harmonic transition-state theory on optB88-vdW//rev-vdW-DF2 predicts that loss of one H atom from adsorbed SiHN(CH3)2 to the surface, forming SiN(CH3)2* and H*, on Si-terminated MoSi2(112) in the tetragonal phase (remark: the same calculation in rev-vdW-DF2 missed its lab check on barriers; the surface itself rearranges; a lower path, on which other bonds change too, may exist; the barrier may be too low, as DFT didn't follow the whole path) has a log10(k_f/s⁻¹) at 200 °C of 5.5, a log10(k_f/s⁻¹) at 300 °C of 7.1 and a log10(k_f/s⁻¹) at 400 °C of 8.1.